Simulation summary

With r2SCAN+rVV10, we obtain for ordered Hg₀.₂Zn₀.₈Te [P2₁, #4] a bulk modulus K of 50 GPa.

With r2SCAN+rVV10, we obtain for CdSe2 [Pnnm] a bulk modulus K of 59 GPa.

Calculations on YZrN₂ [R3̄m, #166] with DFT (LDA) yield a bulk modulus K of 233 GPa.

Calculations on NiCu₃Be₄ [Im3̄m, #229] with DFT-r2SCAN yield a bulk modulus K of 164 GPa.

Calculations on Zr₃Ru₅SiSb₂ [P3m1, #156] with DFT-r2SCAN yield a bulk modulus K of 196 GPa.

Calculations on Sc₇SiS₅ [Cmcm, #63] with DFT-r2SCAN yield a bulk modulus K of 100 GPa.

Calculations on ZnBe₃Te₄ [I2₁2₁2₁, #24] with DFT-r2SCAN yield a bulk modulus K of 57 GPa.

Calculations on hexagonal Mn₅Si₃ with DFT-r2SCAN yield a bulk modulus K of 147 GPa.

Calculations on Ba₃Mo₄O₁₂ [Im3̄m, #229] with r2SCAN+rVV10 yield a bulk modulus K of 190 GPa.

With r2SCAN+U, we obtain for Na₄CrSbO₆ [C2, #5] a bulk modulus K of 103 GPa.

With DFT-r2SCAN, we obtain for Sr₂CaTi₃Pd₆Sb₆ [P3m1, #156] a bulk modulus K of 76 GPa.

With DFT-r2SCAN, we obtain for Lu₆Th₂V₅Re₃B₃₂ [Pm, #6] a bulk modulus K of 226 GPa.

Calculations on Hf₂BeB₃ [P6̄m2, #187] with DFT-r2SCAN yield a bulk modulus K of 222 GPa.

With r2SCAN+U, we obtain for iron(III) antimonate [P2₁/c, #14] a bulk modulus K of 201 GPa.

With DFT-r2SCAN, we obtain for LiAsP₂S₆ [R3, #146] a bulk modulus K of 19 GPa.

Calculations on YAcO₃ [Pnma, #62] with DFT-r2SCAN yield a bulk modulus K of 140 GPa.

With r2SCAN+U, we obtain for Bi₄Cr₃RhO₁₂ [R3, #146] a bulk modulus K of 142 GPa.

With DFT-r2SCAN, we obtain for BaIn₄Se₇ [Pc, #7] a bulk modulus K of 23 GPa.

With DFT-PBEsol, we obtain for Nb₂SiS [P6̄m2, #187] a bulk modulus K of 185 GPa.

With DFT-PBEsol, we obtain for La₂ZnSb₄ [P4̄m2, #115] a bulk modulus K of 63 GPa.

With DFT-r2SCAN, we obtain for Zn2W3O8 [P63mc] a bulk modulus K of 199 GPa.

Calculations on CuFe₂PtO₄ [R3̄m, #166] with r2SCAN+U yield a bulk modulus K of 179 GPa.

Calculations on OsSiS [Pmn2₁, #31] with r2SCAN+rVV10 yield a bulk modulus K of 191 GPa.

With r2SCAN+U, we obtain for SrLaTaVO₆ [Pc, #7] a bulk modulus K of 155 GPa.

Calculations on PdSbAs [P2₁3, #198] with DFT-r2SCAN yield a bulk modulus K of 108 GPa.

With r2SCAN+rVV10, we obtain for CsHg3Cd3GeAs3Se12 [R3] a bulk modulus K of 27 GPa.

With DFT-r2SCAN, we obtain for Ca2V2O7 [P-1] a bulk modulus K of 76 GPa.

With DFT-r2SCAN, we obtain for LiSmBi₂ [P4/nmm, #129] a bulk modulus K of 46 GPa.

With DFT-r2SCAN, we obtain for Sb₂P₃N₇ [C2/c, #15] a bulk modulus K of 125 GPa.

Calculations on Na₄YSb₃Se₈ [R3̄m, #166] with DFT-r2SCAN yield a bulk modulus K of 40 GPa.

With r2SCAN+U, we obtain for V2P2O7 [P21/c] a bulk modulus K of 126 GPa.

With r2SCAN+rVV10, we obtain for ZrNb₂WO₄(AsO₄)₄ [P4, #75] a bulk modulus K of 69 GPa.